DFT results

Formula; Space group; System; Method; Calculated Eg [eV]
PbGe5P6; Cm, #8; -; HSEsol; 0.00
Ga3AlP2As2; P3m1, #156; uniaxially strained by +0.8% along [1-100]; r2SCAN meta-GGA; 1.37
Ba4SeTe3; Cmmm, #65; (001) biaxial strain, ε∥ = +1.6%, ε⊥ = 0; HSE06 hybrid DFT; 2.41
η-Ti3N2; -; -; HISS; 0.00
Rb2AgInBr4; P2/m, #10; -; HSE06 hybrid DFT; 3.39
PbCd3S4; Cm, #8; in the PbCd3Se4 lattice; WC; 0.85
Mg3Rh2Au; Cmmm, #65; in the Mg3Rh2Ni lattice; HSE06 hybrid DFT; 0.00
RbIrS2; P-3m1, #164; -; MS1; 1.61